Simulation summary

Formula, Space group, Case, Theory, Remark, Result
*Cu(C2H5) → *Cu(C2H4) + *H over Cu(111), -, -, r2SCAN+rVV10//rev-vdW-DF2, "the same calculation in rev-vdW-DF2 missed its lab check; the barrier may be too low, as DFT didn't follow the whole path", activation barrier from the adsorbed reactant 0.75 eV
a Ga dangling bond (backed by three N) near the interface of SiO2 on GaN(1-100), -, "0.7 Å into the GaN from interface 2, Fermi level at the VBM of GaN, against H2 molecules", HISS, one site in one model; not checked against measurements, formation energy from the H-passivated site (charge +1) -2.18 eV; formation energy from the H-passivated site (charge 0) 1.16 eV; formation energy from the H-passivated site (charge -1) 5.50 eV
HCN adsorbed on α-cristobalite SiO2(101) with 4.9 single silanols per nm², -, "coverage 0.61 per nm², intact", RPBE-D3//r2SCAN+rVV10, the same calculation in r2SCAN+rVV10 missed its lab check, adsorption energy (negative if bound) -0.51 eV
gas-phase dissociation Se(OH)(OiPr) → Se(OiPr) + OH, -, -, ωB97M-V//ωB97X-D3(BJ), not checked against measurements, bond dissociation energy at 0 K 2.82 eV
SiC, P63mc, "Tl on Si's site at the single Shockley stacking fault (4,2) on (0001), 6H polytype, Zhdanov numbers counted towards the Si face, charge -1", r²SCAN, -, Bader charge of Tl (on the site nearest the fault plane) 0.80 e; distance from Tl to its nearest atom (on the site nearest the fault plane) 2.162 Å; Bader charge of Tl (far from the fault) 0.79 e; distance from Tl to its nearest atom (far from the fault) 2.165 Å
gas-phase dissociation Zr(SiMe3)Cl3 → ZrCl3 + SiMe3, -, -, r2SCAN-D4//ωB97X-D3(BJ), not checked against measurements, bond dissociation energy at 0 K 2.26 eV
CH3C(CH)CHC(C)CH2 + O → CH3C(C)CHC(C)CH2 + OH reaction with all species adsorbed on Ru(10-15), -, -, rev-vdW-DF2, a much lower path may exist, C-H distance in the transition state (breaking bond) 1.26 Å; H-O distance in the transition state (forming bond) 1.37 Å; magnitude of the transition state's imaginary frequency (rigid slab) 1051 cm-1; net Bader charge on the adsorbate in the transition state -1.91 e; zero-point correction to the forward barrier -0.16 eV
the reaction Rh(cyclo[CH2CHCHCHCHCH])(EtCp)* → Rh(EtCp)* + cyclo[CH2CHCHCHCHCH]* on Rh(211), -, -, harmonic transition-state theory on optB88-vdW//rev-vdW-DF2, the same calculation in rev-vdW-DF2 missed its lab check on barriers; a bond is so stretched that an adsorbate may be little more than its pieces, log10 of the forward rate constant in s⁻¹ (200 °C) 10.2; log10 of the forward rate constant in s⁻¹ (300 °C) 10.7; log10 of the forward rate constant in s⁻¹ (400 °C) 11.0